Calculated properties

* ilmenite-type ZnGeO3 (space group R-3, rhombohedral), ion: Zn, by: vacancy, directions: 1: PBEsol (on a learned potential's structures, which DFT didn't relax again where its forces were small, with any size correction from that potential's own relaxations) Em(V_Zn) 0.58 eV